DFT results

crystal  space group  system  functional  remark  result
RbPt2Se3  R-3m, No. 166  point defect S_Se, 1-in-12 replacement  r2SCAN meta-GGA  -  calculated widest gap near the Fermi level 1.185 eV; calculated gap between filled and empty levels 1.185 eV
SrSbS2I(010)  P21/m, No. 11  13.1 Å thick  HISS  -  electron affinity 2.9 eV
MgHgZnTe3  Cm, No. 8  -  HSE06 hybrid DFT  -  shortest distance between two atoms 2.658 Å
AlB2-type yttrium disilicide  -  point defect Pt_Si, 1-in-16 replacement  DFT-LDA  doubtful: it includes the strain energy of another functional's geometry  substitution energy -3.2 eV
Fe4Co2SnSi  P-4m2  Mn substituting for Fe (13-fold site), 1 in 16  DFT (PBEsol)  -  density of states within about 0.4 eV of the Fermi level 0.772 states/eV per atom; spin polarisation near the Fermi level -13.16 %; net spin moment of the cell 39.09 μB; largest spin moment on one atom 2.777 μB
Fe2AlSi(110)  P4/mmm, No. 123  15.7 Å thick  DFT-LDA  -  density of states within about 0.2 eV of the Fermi level 0.856 states/eV per atom; spin polarisation near the Fermi level -29.04 %; largest spin moment on one atom 1.431 μB
YbPtSb  F-43m  neutral Yb-on-Pt antisite, 24-atom cell  HISS  -  density of states within about 0.4 eV of the Fermi level 0.565 states/eV per atom
CsCu4S3  P4/mmm, No. 123  point defect Ni_Cu, 1-in-16 replacement  DFT-LDA  doubtful: it includes the strain energy of another functional's geometry  substitution energy 0.1 eV